Calculated properties

YMn2Al2C in P4/mmm by r²SCAN + SOC => orbital magnetic moment of manganese with spins along c 0.010 μ_B, orbital magnetic moment of aluminum with spins along c -0.002 μ_B, Mn orbital magnetic moment (spin quantization axis along a) 0.011 μ_B, Al orbital magnetic moment (spin quantization axis along a) -0.001 μ_B
Nb4Sr5O15 in P-3c1, #165, p-type conduction by HSE06 + SOC (remark: The holes are so heavy that they may hop rather than move in bands, which the calculation assumes) => Seebeck coefficient (1e+18 cm⁻³ doping, 600 K) 821 μV/K, Seebeck coefficient (1e+19 cm⁻³ doping, 600 K) 623 μV/K, Seebeck coefficient (1e+20 cm⁻³ doping, 600 K) 424 μV/K, Seebeck coefficient (1e+21 cm⁻³ doping, 600 K) 224 μV/K
β-GaNaO2, Mn_Ga center, at the allowed chemical potentials that minimize its formation energy by r²SCAN with HSE06 band edges => formation energy ΔEf with the Fermi level at the center of the bandgap 1.15 eV
AuCa2Ge in P21/m, #11 by DFT (r2SCAN) => Vzz(Au) 39.2 ×10²¹ V/m², asymmetry parameter of the electric field gradient at Au 0.83, modulus of the gold nuclear quadrupole coupling e²Qq/h 518 MHz, highest Au NQR frequency 287 MHz
L12 Pt3Co, Vac_Pt^0 center, at the Pt-rich extreme by DFT (r2SCAN) (remark: ends as Co on Pt's site, 4.7 Å from a vacancy of Co) => formation energy E_f 1.1 eV
ZnFe2O4 in P3m1 by DFT (r2SCAN) => θCW -382 K [expt.: ZnFe2O4 (spinel, Fd-3m): Curie-Weiss temperature 100 K (approximate value, magnetic susceptibility)]
MgCaTe2 in R-3m, #166, conduction electrons by HSE06 + SOC => Seebeck coefficient (1e+18 cm⁻³ doping, 900 K) -642 μV/K, Seebeck coefficient (1e+19 cm⁻³ doping, 900 K) -445 μV/K, Seebeck coefficient (1e+20 cm⁻³ doping, 900 K) -259 μV/K, Seebeck coefficient (1e+21 cm⁻³ doping, 900 K) -120 μV/K
IrAsTe in P21/c, #14, Ir-193 Mossbauer data by DFT (r2SCAN) => ΔEQ(Ir) 1.24 mm/s, Vzz(Ir) 6.96 ×10²¹ V/m², asymmetry parameter of the electric field gradient at Ir 0.99
FeMn3Ti4 in P4/mmm, #123 by DFT (r2SCAN) => Poisson's coefficient ν 0.24, bulk modulus of elasticity 99.1 GPa, A^U 0.17
germanium(100) covered by magnesium silicon arsenide (001), fit 2 by r²SCAN+rVV10 with HSE06 band edges (remark: this method missed its lab check) => band offset CBM(MgSiAs2) − CBM(Ge) 0.00 eV
Al6PtIr5 in Cmmm, #65 by DFT (r2SCAN) => Vzz(Pt) 10.7 ×10²¹ V/m², asymmetry parameter of the electric field gradient at Pt 0.05
CmIrH6 in R-3m, #166, Ir-193 Mossbauer data by DFT (r2SCAN) => ΔEQ(Ir) -0.21 mm/s, Vzz(Ir) -1.34 ×10²¹ V/m², asymmetry parameter of the electric field gradient at Ir 0.01
boron phosphide (001)/europium disilicide interface by DFT (r2SCAN) => interfacial energy 0.39 J/m^2
TiIr in Cmcm by DFT (r2SCAN) => Vzz(Ir) 3.90 ×10²¹ V/m², asymmetry parameter of the electric field gradient at Ir 0.13, modulus of the iridium nuclear quadrupole coupling e²Qq/h 76.9 MHz, highest Ir NQR frequency 38.6 MHz
BaNb2O6 in Pbam, W on Nb's site, in the growth that favours it most by r²SCAN with HSE06 band edges (remark: further charges may be stable) => formation energy ΔEf with the Fermi level at the center of the bandgap -1.09 eV
bismuth oxyselenide (103) covered by strontium disulfide (112) by r²SCAN+rVV10 with HSE06 band edges => band offset CBM(SrS2) − CBM(Bi2O2Se) 2.21 eV